Ni$_{6}$Y$_{12}$Ge [#204], H interstitial (H$_{i}$) | r²SCAN | binding energy of one added H atom 0.93 eV | volume that one added H atom takes up -1.7 Å³ | change of the cell's net moment with one H atom added -2.97 μB
Pd$_{5}$CuS$_{8}$ [#216] | r²SCAN | volume 17.9 Å³/atom
FeB-type HfSi [#62] | r²SCAN | formation energy -0.86 eV/atom; vs experiment: formation enthalpy -34 kcal/mol (298 K, listed as formation energy)
low-pressure Mg$_{3}$BN$_{3}$, neutral Mg monovacancy (VMg) | r²SCAN | change of the net moment by a vacancy 1.99 μB
GaTi$_{3}$C [#63], S interstitial (S$_{i}$) | r²SCAN | change of the cell's net moment with one S atom added 0.00 μB
L12-ordered Pt$_{3}$Co | r2SCAN+rVV10 | largest atomic moment 2.28 μB | magnetisation 0.62 T | size of the spin polarisation at Fermi level 9 % | lead of parallel spins over the best other order 45 meV per magnetic atom; vs experiment: ordered moment 1.64 μB (Cu3Au type, for Co, atomically ordered), saturation magnetisation 0.377 T
(001) SnCdAg$_{2}$Te$_{2}$Se$_{2}$ surface [#42] | r2SCAN+rVV10 | surface energy 0.33 J/m2
(101) CdY$_{3}$N surface [#74] | r²SCAN | surface energy 1.20 J/m2